{"formula": "1 ML H(fcc)/Ru(0001)", "case": "surface Ru atom (bonded to 2 H and 9 Ru, and to C of the adsorbate; 0.1 Å above the adsorbate-free surface's top heavy atom; one of 2 alike) beside reacted CF (turned into CHF (with H from the slab, on Ru)), adsorbed at an areal density of 0.99/nm²", "xc": "r2SCAN ΔSCF on r2SCAN+rVV10 geometries", "remark": "its lab check passed, but had no case like this; other products may be lower", "core-level Ru 3d5/2 binding energy (from the Fermi level, calibrated to one measured line) [eV]": 279.87, "core-level Ru 3d5/2 binding-energy shift (relative to the substrate's own line) [eV]": -0.12, "initial-state part of the Ru 3d5/2 shift (relative to the substrate's own line) [eV]": -0.15, "final-state (screening) part of the Ru 3d5/2 shift (relative to the substrate's own line) [eV]": 0.03}
{"formula": "clean RuAl(110)", "case": "surface Ru atom (bonded to 6 Al and 4 Ru, and to 2 Cl and Mo of the adsorbate; 0.4 Å above the adsorbate-free surface's top heavy atom) beside intact adsorbed MoOCl4, adsorbed at an areal density of 1.00/nm²", "xc": "PBEsol ΔSCF on r2SCAN+rVV10 geometries", "remark": "its lab check passed, but had no case like this; its calibration, in a metal, may not carry over; at best metastable, as a reacted form is lower", "core-level Ru 3d5/2 binding energy (from the Fermi level, calibrated to one measured line) [eV]": 279.20}
{"formula": "bare Cu(111)", "case": "Ru atom (in C5H5Ru; bonded to 5 C, and to 4 Cu of the surface) of the adsorbed product of the step RuCp2 → Ru(C5H5)* + C5H5*, coverage 1.14 per nm²", "xc": "RPBE ΔSCF on r2SCAN+rVV10 geometries", "remark": "its lab check passed, but had no case like this; its calibration, in a metal, may not carry over; the product may have lower forms; less sure for a transition metal in a compound", "core-level Ru 3d5/2 binding energy (from the Fermi level, calibrated to one measured line) [eV]": 279.36}
{"formula": "clean C54-TiSi₂(001)", "case": "Ru atom (in O4Ru; bonded to 4 O, and to Si and 2 Ti of the surface) of reacted RuO4 (split into O3Ru (on Si and Ti) and O (on Si and Ti)), adsorbed at an areal density of 0.64/nm²", "xc": "RPBE ΔSCF on r2SCAN+rVV10 geometries", "remark": "its lab check passed, but had no case like this; the thin slab distorts; the surface is metastable, as it has a lower form; its calibration, in a metal, may not carry over; other products may be lower; less sure for a transition metal in a compound", "core-level Ru 3d5/2 binding energy (from the Fermi level, calibrated to one measured line) [eV]": 279.67}